Simulation summary

r²SCAN ΔSCF on r²SCAN+rVV10 geometries run on OH-terminated α-quartz SiO2(0001) with 9.7 OH nm⁻² as geminal silanols, C atom (in C3H10N, which has no bond to the surface; bonded to 2 H, N and C) of reacted HNEtMe (turned into C3H10N (with H from the slab, with no bond to the surface)), surface coverage 0.70 nm⁻² (remark: not checked against measurements; other products may be lower) finished: core-level C 1s binding-energy shift (relative to C bonded to 2 H, N and C in gaseous HNEtMe) = 1.19 eV, initial-state part of the C 1s shift (relative to C bonded to 2 H, N and C in gaseous HNEtMe) = 1.85 eV, final-state (screening) part of the C 1s shift (relative to C bonded to 2 H, N and C in gaseous HNEtMe) = -0.66 eV